Calculated properties

crystal; theory; reacting Ta-I bond length in reactant 1 [Å]; Mayer bond order (MBO) of the reactive Ta–I bond in the first reactant; Hirshfeld charge of Ta in the first reactant [e]; reacting H-P bond distance in reactant 2 [Å]; H–P Mayer bond order in the second reactant (reacting bond)
reaction of TaI5 with PH3 to form Ta(PH2)I4 and HI in the gas phase; ωB97X-D3(BJ); 2.61; 1.26; 0.34; 1.42; 0.98